First-principles data

We ran r2SCAN+rVV10 on F-43m SiGe (110)/F-43m GaAs (100), fit 2 and found that its minimum atom–atom distance between film and substrate is 2.32 angstrom.